DFT results

TiAl3-type VPd$_{3}$(100) (slab thickness = 3.8 Å) was studied in PBE+rVV10L, where its E$_{vac}$ − E$_{F}$ equals 4.94 eV.
Within WC, a (010) film of FeB (about 7 Å thick) is found to have an E$_{vac}$ − E$_{F}$ of 4.74 eV.
As measured, the (001) surface of Al (Fm-3m) has a work function of 4.41 eV (fcc, (001) face). Within GGA-PBEsol, the (001) surface of Al (Fm-3m) (14.1 Å film) is found to have an E$_{vac}$ − E$_{F}$ of 4.27 eV.
Within vdW-DF-cx, tetragonal IrV(110) (slab thickness = 11.5 Å) is found to have an E$_{vac}$ − E$_{F}$ of 4.54 eV.